Simulation summary

According to DFT-r2SCAN, Ti4Si (space group P-1) has a D_calc of 4.45 g/cc, an energy above the lowest-energy combination of other phases of 30 meV atom⁻¹, a cohesive energy of the solid of 5.08 eV/atom and a DOS at EF of 0.59 per eV per atom.

At the DFT-r2SCAN level, CsK2LiGe3Si (space group Pnma) shows a D_calc of 3.09 g/cc, an energy above the lowest-energy combination of other phases of 5 meV atom⁻¹ and a cohesive energy of the solid of 2.82 eV/atom.

At the r²SCAN+rVV10 level, Sc2TaS5 (space group P-1) shows a D_calc of 4.27 g/cc and an energy above the lowest-energy combination of other phases of 37 meV atom⁻¹.

According to DFT-r2SCAN, Sr2YSnN3 (space group P21/m) has a D_calc of 5.29 g/cc, an energy above the lowest-energy combination of other phases of 86 meV atom⁻¹ and a cohesive energy of the solid of 4.60 eV/atom.